Cu [Fm-3m], titanium diffusing by the vacancy mechanism, replacing copper, with a copper-site vacancy as its partner
functional: optB86b-vdW on r2SCAN geometries
remark: not checked against measurements
E_m (3D): 0.68 eV
highest saddle-point energy for solute jumps, relative to the most stable solute–vacancy pair: 0.56 eV
solute–vacancy binding enthalpy at 0 K (positive when the pair is bound): 0.05 eV

V adatom on the Al termination of DO22 Al3V(101), unreconstructed surface, lowest-energy termination
functional: DFT-PBEsol
remark: the same calculation in r2SCAN missed its lab check on pure metals' adatoms; its lowest form is V on Al's site plus Al adatom; uses lower magnetic states in which it wasn't relaxed; this ideal face wouldn't be stable in equilibrium
migration energy along [010]: 1.38 eV
diffusion activation energy Q = E_f + E_m along [010], stoichiometric crystal at 300 °C: 1.67 eV
energy difference ΔE (saddle point minus unreconstructed defect) for the [010] migration path: 0.66 eV

InGaZnO4 [P2/m], migration of the magnesium interstitial, with its cations ordered, path: the lowest for long-range travel along one line, charge +2
functional: DFT-HSE06
remark: not checked against measurements
migration energy: 0.88 eV
migration volume ΔV_m = ∂E_m/∂P: -1.0 Å^3
strain derivative of the migration barrier for biaxial strain in the (001) plane (tensile positive): -65 meV/%
strain sensitivity of the diffusion (migration) barrier, ∂E_m/∂ε, uniaxial stress along [100], tension positive: -53 meV/%

Cu vacancy on the Al/Cu-terminated (001) surface of C2/m CuAl, ideal truncation of the bulk, most favorable termination, lattice angle β = 125°
functional: DFT-r2SCAN
remark: this method missed its lab check on pure metals' adatoms; a lower path may exist
hopping barrier across [0-10]: 1.98 eV
diffusion activation energy normal to [0-10], including the defect formation energy, for the stoichiometric crystal at 300 °C: 2.19 eV

Al4Ca [I4/mmm], aluminum self-interstitial
functional: RPBE
remark: the same calculation in r2SCAN missed its lab check on diffusion in compounds
in-plane migration energy E_m (⊥ c): 0.39 eV
Q⊥c (formation plus migration), stoichiometric crystal at 300 °C: 2.11 eV
migration energy E_m (∥ c): 0.60 eV
E_a of diffusion along [001], formation energy included, stoichiometric material at 300 °C: 2.32 eV

V2AlC [P63/mmc], silicon diffusing by the vacancy mechanism, replacing aluminum, with an aluminum-site vacancy as its partner
functional: optB86b-vdW on r2SCAN geometries
remark: not checked against measurements; activation energies built on it missed their lab check
migration barrier within the (001) plane: 0.80 eV
highest saddle-point energy for solute jumps, relative to the most stable solute–vacancy pair: 0.64 eV

diffusion of the interstitial Al along the Σ3 (112)[1-10] symmetric tilt grain boundary in rock-salt TiN
functional: DFT-PBEsol
remark: not checked against measurements
migration energy along [1-10]: 2.36 eV

the Pd adatom on Si-terminated MnP-type PdSi(011), ideal cut, lowest-energy termination
functional: RPBE
remark: the same calculation in r2SCAN missed its lab check on pure metals' adatoms; this ideal face wouldn't be stable in equilibrium
migration energy along [100]: 0.75 eV
diffusion activation energy Q = E_f + E_m along [100], stoichiometric crystal at 300 °C: 1.70 eV
hopping barrier across [100]: 0.64 eV
diffusion activation energy normal to [100], including the defect formation energy, for the stoichiometric crystal at 300 °C: 1.60 eV

diamond-cubic Ge [Fd-3m], Al migration by the interstitial mechanism, path: the lowest for long-range travel, charge +1
functional: DFT-PBEsol
migration energy: 1.00 eV

Ir [Fm-3m], copper diffusing by the vacancy mechanism, replacing iridium, with an iridium-site vacancy as its partner
functional: DFT-r2SCAN
remark: not checked against measurements
E_m (3D): 2.34 eV
highest saddle-point energy for solute jumps, relative to the most stable solute–vacancy pair: 0.84 eV
solute–vacancy binding enthalpy at 0 K (positive when the pair is bound): 0.00 eV

migration of the ruthenium self-interstitial along the Σ3 (111) symmetric grain boundary ([1-10] tilt axis) in CsCl-type RuAl
functional: DFT-r2SCAN
remark: not checked against measurements
migration energy along [1-10]: 2.02 eV
migration energy along [11-2]: 2.02 eV
minimum migration barrier over directions, relative to the bulk value: 1.94 eV
migration barrier in the easiest direction minus the bulk's, plus the segregation energy: -1.98 eV

Nb [Im-3m], Si migration by the vacancy mechanism, on Nb's site, paired with a vacancy of Nb
functional: PBEsol on r2SCAN geometries
remark: not checked against measurements
E_m (3D): 0.90 eV
highest saddle-point energy for solute jumps, relative to the most stable solute–vacancy pair: 0.90 eV
solute–vacancy binding enthalpy at 0 K (positive when the pair is bound): 0.46 eV